Task: estimate the r²SCAN result for Ni3Rh4Ge (space group I4/mmm, tetragonal) (remark: metallic, and in good metals electrons carry most of the heat).
Answer: Pugh ratio (K/G) 2.72, longitudinal acoustic velocity 5.55 km/s, shear sound velocity 2.76 km/s, Debye velocity 3.09 km/s, TD 394 K and κ_min 1.1 W/mK

Task: estimate the r²SCAN result for lithium nitrate (LiNO3) (space group R-3c, rhombohedral).
Answer: Vzz at the Li nucleus -0.056 ×10²¹ V/m², η of the EFG at Li 0.00, abs(CQ) for Li 0.055 MHz, highest Li NQR frequency 0.027 MHz, Vzz at the N nucleus -0.42 ×10²¹ V/m² and η of the EFG at N 0.00

Task: estimate the GW (G0W0@r2SCAN) result for CuInSnSe4 (space group I-4, tetragonal).
Answer: QP renormalization factor Z_VBM 0.69 and quasi-particle pole strength at the conduction band bottom 0.76

Q: What does r²SCAN give for CeIrSn (space group P-62m, hexagonal)?
A: The bulk modulus (K) is 125 GPa.